We ran r2SCAN+rVV10 on aminated m-HfO2(001) (initially 3.8 μ-NH2 nm⁻² and 3.8 μ-OH nm⁻²) at an adsorbed HF coverage of 1.9 nm⁻² (simulation cell with a 1.05 nm² cross-section parallel to the surface) (remark: a rebuilt layer, which a real surface needn't reach; from a provisional projection; the starting surface has a lower form) and found that its avg. ICOHP (N–Hf back bonds, intact), before modification, surface N binding 1 added H is -4.45 eV and its mean ICOHP of the intact N–Hf back bonds after modification, for surface N bonded to 1 added H is -3.03 eV.